## C7H14O6 [C2]
r2SCAN+rVV10 shifted to the HSE06 gap results
refractive index at 589 nm (at 25° from c): 1.57
refractive index at 589 nm (along b): 1.58
refractive index at 589 nm (at 36° from a): 1.60

## monoclinic Co2Na2TeO6
r2SCAN+U results
electron mass (along b): 0.45 m_e
electron mass (at 2° from a): 0.48 m_e
electron mass (at 2° from the normal to the ab plane): 0.73 m_e